GFN1-xTB (tight binding) predicts that SnGe (P3m1) (+0.75% biaxial strain in the (11-20) plane) has a lowest optical phonon at the zone centre (negative if imaginary) of 20.71 cm⁻¹.
PET-OMAD-S+D3(BJ) (machine-learned potential) gives GaAl4As5 (I-4m2) a shear modulus (Hill average) of 36.72 GPa, a Young's modulus (Hill average) of 94.08 GPa, a Poisson's ratio (Hill average) of 0.281, a Vickers hardness (empirical estimate) of 5.544 GPa, a longitudinal speed of sound in a polycrystal of 5.404 km/s and a transverse speed of sound in a polycrystal of 2.982 km/s.
PBEsol gives ScAlN2 (P3m1) (+1% biaxial strain in the (11-20) plane) a computed band gap of 3.20 eV.
HSE06 predicts that anatase (TiO2) (+1% [110] uniaxial strain) has a computed smallest direct gap of 3.946 eV. When unstrained TiO2 (anatase, I41/amd) is measured, the smallest direct gap is 3.5 eV.
HSE06 gives Cu2MnSiSe4 (Fmm2) a computed band gap of 1.82 eV.
r2SCAN gives antiferroelectric NaCN (Pmmn) a mean electronic relative permittivity of 2.199 and a long-wavelength refractive index (mean over directions) of 1.483. As measured, NaCN (B1, Fm-3m) has a refractive index of 1.452 (at 589 nm).
PBEsol gives Cu3In2GaTe6 (Cm) a volume of 28.6 Å³ per atom.
r2SCAN predicts that Na2MgSnSe4 (I-4) has a volume of 29.4 Å³ per atom.
PET-MAD-S 1.6 (machine-learned potential) predicts that NbTiMo4 (P3m1) has a volume of 16.1 Å³ per atom.
PBEsol predicts that Ta2Pb (I4/mmm) has an elastic Debye temperature of 273.5 K.
HSE06 predicts that PtPdIn (C2/m) has a volume of 16.6 Å³ per atom.
PBEsol gives Sr2La2Ag2SeS5 (Cm) a shear modulus (Hill average) of 24.84 GPa, a Young's modulus (Hill average) of 64.51 GPa, a highest zone-centre vibration of the computed cell of 294.3 cm⁻¹, an energy of mixing from SrLaAgSe3 and SrLaAgS3 in the C2/m structure of 11.04 meV/atom, a Poisson's ratio (Hill average) of 0.298 and a longitudinal speed of sound in a polycrystal of 4.112 km/s.
HSE06 gives CsKSeS (P3m1) a volume of 38.6 Å³ per atom.
SevenNet-0 (machine-learned potential) gives Ta5Pt (C2/m) (biaxial ε∥ = +1.5%, (100) plane) (remark: without LO-TO splitting) a highest zone-center phonon of 131 cm⁻¹.
HSE06 gives HfTiMoPd (F-43m) (constrained to the HfTiMoCu lattice) a computed band gap of 0.00 eV.
GFN1-xTB (tight binding) gives SnGe9 (Imm2) a volume of 25.0 Å³ per atom.